crystal	space group	functional	result	experiment
ZnAgCsSe₂	Cmme	r²SCAN+rVV10 shifted to the HSE06 gap	refractive index at long wavelengths 2.31; electronic permittivity 5.33; refractive index at 589 nm 2.45; birefringence at long wavelengths 0.101; birefringence at 589 nm 0.138; Abbe number 12	-
Rb2BeF4	Pnma	r²SCAN shifted to the HSE06 gap	refractive index at long wavelengths 1.42; electronic permittivity 2.00; refractive index at 589 nm 1.42; birefringence at long wavelengths 0.002; birefringence at 589 nm 0.002; Abbe number 120	refractive index = 1.383
Cs₂KCmCl₆	Fm3̄m	r²SCAN+rVV10 shifted to the HSE06 gap	refractive index at long wavelengths 1.63; electronic permittivity 2.65; refractive index at 589 nm 1.65; Abbe number 47; onset of direct absorption at 1 per μm 6.26 eV; theoretical onset above band gap 0.15 eV	-
BeRb₂GeCl₆	R3m	r²SCAN+rVV10 shifted to the HSE06 gap	refractive index at long wavelengths 1.73; electronic permittivity 2.98; refractive index at 589 nm 1.76; birefringence at long wavelengths 0.043; birefringence at 589 nm 0.047; Abbe number 29	-
VCrLi₄Te₂O₁₂	P1	r²SCAN shifted to the HSE06 gap	refractive index at long wavelengths 2.23; electronic permittivity 4.97; refractive index at 589 nm 2.49; birefringence at long wavelengths 0.081; birefringence at 589 nm 0.236; onset of direct absorption at 1 per μm 2.01 eV	-
NpCuKS₃	Cmcm	r²SCAN shifted to the HSE06 gap	refractive index at long wavelengths 2.45; electronic permittivity 5.98; refractive index at 589 nm 3.01; birefringence at long wavelengths 0.402; birefringence at 589 nm 1.020; onset of direct absorption at 1 per μm 2.10 eV	-
ordered Sn₀.₁₂₅Ge₀.₈₇₅Te	R3m	r²SCAN+rVV10 shifted to the HSE06 gap	refractive index at long wavelengths 5.82; electronic permittivity 33.8; refractive index at 589 nm 5.59; birefringence at long wavelengths 0.471; birefringence at 589 nm 0.696; onset of direct absorption at 1 per μm 0.81 eV	-
Cd₂Rb₃Br₇	I4/mmm	r²SCAN+rVV10 shifted to the HSE06 gap	refractive index at long wavelengths 1.82; electronic permittivity 3.30; refractive index at 589 nm 1.87; birefringence at long wavelengths 0.004; birefringence at 589 nm 0.004; Abbe number 19	-
C₁₃H₁₄N₃O₄P	C2	r²SCAN+rVV10 shifted to the HSE06 gap	refractive index at long wavelengths 1.84; electronic permittivity 3.37; refractive index at 589 nm 1.92; birefringence at long wavelengths 0.503; birefringence at 589 nm 0.627; Abbe number 11	-
RbYbBr3	Pnma	r²SCAN+rVV10 shifted to the HSE06 gap	refractive index at long wavelengths 1.73; electronic permittivity 3.00; refractive index at 589 nm 1.77; birefringence at long wavelengths 0.007; birefringence at 589 nm 0.008; Abbe number 24	-
C28H28Br2N2O12	P-1	r²SCAN+rVV10 shifted to the HSE06 gap	refractive index at long wavelengths 1.82; electronic permittivity 3.31; refractive index at 589 nm 1.90; birefringence at long wavelengths 0.491; birefringence at 589 nm 0.617; Abbe number 10	-
LiH₂I	Cmcm	r²SCAN+rVV10 shifted to the HSE06 gap	refractive index at long wavelengths 1.73; electronic permittivity 3.00; refractive index at 589 nm 1.77; birefringence at long wavelengths 0.068; birefringence at 589 nm 0.073; Abbe number 30	-
Na₂AsBr₅	C2	r²SCAN+rVV10 shifted to the HSE06 gap	refractive index at long wavelengths 2.07; electronic permittivity 4.30; refractive index at 589 nm 2.24; birefringence at long wavelengths 0.152; birefringence at 589 nm 0.102; onset of direct absorption at 1 per μm 2.51 eV	-
NaUO₅B	Pbcm	r²SCAN shifted to the HSE06 gap	refractive index at long wavelengths 1.83; electronic permittivity 3.33; refractive index at 589 nm 1.87; birefringence at long wavelengths 0.044; birefringence at 589 nm 0.050; Abbe number 26	-
Sr₅Ge₂P₆	Pbam	r²SCAN+rVV10 shifted to the HSE06 gap	refractive index at long wavelengths 3.05; electronic permittivity 9.28; refractive index at 589 nm 3.26; birefringence at long wavelengths 0.052; birefringence at 589 nm 0.054; onset of direct absorption at 1 per μm 1.05 eV	-
CdIn2Se4	P-42m	r²SCAN+rVV10 shifted to the HSE06 gap	refractive index at long wavelengths 2.57; electronic permittivity 6.62; refractive index at 589 nm 2.88; birefringence at long wavelengths 0.023; birefringence at 589 nm 0.068; onset of direct absorption at 1 per μm 1.87 eV	-
SnKCsF₄	I4mm	r²SCAN+rVV10 shifted to the HSE06 gap	refractive index at long wavelengths 1.60; electronic permittivity 2.57; refractive index at 589 nm 1.63; birefringence at long wavelengths 0.055; birefringence at 589 nm 0.068; Abbe number 26	-
MgMnTi2O6	R3	r²SCAN+U shifted to the HSE06 gap	refractive index at long wavelengths 2.16; electronic permittivity 4.68; refractive index at 589 nm 2.25; birefringence at long wavelengths 0.141; birefringence at 589 nm 0.158; Abbe number 18	-
RuGdSr₂O₆	I4/m	r²SCAN shifted to the HSE06 gap	refractive index at long wavelengths 2.24; electronic permittivity 5.03; refractive index at 589 nm 2.39; birefringence at long wavelengths 0.000; birefringence at 589 nm 0.004; onset of direct absorption at 1 per μm 3.04 eV	-
Cs3BiBr6	P42/m	r²SCAN+rVV10 shifted to the HSE06 gap	refractive index at long wavelengths 1.93; electronic permittivity 3.71; refractive index at 589 nm 2.00; birefringence at long wavelengths 0.011; birefringence at 589 nm 0.011; Abbe number 18	-
CuNiCsH₆	P312	r²SCAN shifted to the HSE06 gap	refractive index at long wavelengths 2.34; electronic permittivity 5.48; refractive index at 589 nm 3.57; birefringence at long wavelengths 0.591; birefringence at 589 nm 2.111; onset of direct absorption at 1 per μm 2.08 eV	-
Ba2NbWN5	Cmc21	r²SCAN shifted to the HSE06 gap	refractive index at long wavelengths 2.53; electronic permittivity 6.40; refractive index at 589 nm 2.69; birefringence at long wavelengths 0.273; birefringence at 589 nm 0.364; Abbe number 12	-
Bi₂Ni₂HfMg	I4̄2d	r²SCAN shifted to the HSE06 gap with spin–orbit coupling	refractive index at long wavelengths 5.07; electronic permittivity 25.7; refractive index at 589 nm 4.39; birefringence at long wavelengths 0.033; birefringence at 589 nm 0.158; onset of direct absorption at 1 per μm 0.44 eV	-
SnMnZnO₄	Imma	r²SCAN+U shifted to the HSE06 gap	refractive index at long wavelengths 1.98; electronic permittivity 3.92; refractive index at 589 nm 2.03; birefringence at long wavelengths 0.039; birefringence at 589 nm 0.053; onset of direct absorption at 1 per μm 2.47 eV	-
SnMgBaS₄	Fdd2	r²SCAN+rVV10 shifted to the HSE06 gap	refractive index at long wavelengths 2.16; electronic permittivity 4.66; refractive index at 589 nm 2.25; birefringence at long wavelengths 0.087; birefringence at 589 nm 0.105; Abbe number 17	-
Ba3PbCl8	I4/mmm	r²SCAN shifted to the HSE06 gap with spin–orbit coupling	refractive index at long wavelengths 1.81; electronic permittivity 3.29; refractive index at 589 nm 1.85; birefringence at long wavelengths 0.000; birefringence at 589 nm 0.000; Abbe number 28	-
HfMg₆O₈	Fm3̄m	r²SCAN shifted to the HSE06 gap	refractive index at long wavelengths 1.76; electronic permittivity 3.11; refractive index at 589 nm 1.78; Abbe number 56; onset of direct absorption at 1 per μm 6.24 eV; theoretical onset above band gap 0.05 eV	-
Ag₂BaSiO₄	I4̄2m	r²SCAN shifted to the HSE06 gap	refractive index at long wavelengths 1.95; electronic permittivity 3.79; refractive index at 589 nm 1.99; birefringence at long wavelengths 0.015; birefringence at 589 nm 0.021; onset of direct absorption at 1 per μm 3.50 eV	-
AgBa₂Sb	Fm3̄m	r²SCAN+rVV10 shifted to the HSE06 gap	refractive index at long wavelengths 4.58; electronic permittivity 21.0; refractive index at 589 nm 2.95; onset of direct absorption at 1 per μm 0.90 eV; theoretical onset above band gap 0.42 eV; onset of direct absorption at 10 per μm 0.92 eV	-
K₂BrClF₈	Immm	r²SCAN shifted to the HSE06 gap	refractive index at long wavelengths 1.65; electronic permittivity 2.74; refractive index at 589 nm 1.68; birefringence at long wavelengths 0.405; birefringence at 589 nm 0.438; Abbe number 33	-
U₂PaTl₂Se₆	C2/m	r²SCAN+rVV10 shifted to the HSE06 gap	refractive index at long wavelengths 3.08; electronic permittivity 9.46; refractive index at 589 nm 2.38; birefringence at long wavelengths 0.729; birefringence at 589 nm 0.607; onset of direct absorption at 1 per μm 1.16 eV	-
NpY₂LaO₈	P2/m	r²SCAN shifted to the HSE06 gap	refractive index at long wavelengths 2.42; electronic permittivity 5.85; refractive index at 589 nm 2.77; birefringence at long wavelengths 0.165; birefringence at 589 nm 0.349; onset of direct absorption at 1 per μm 1.97 eV	-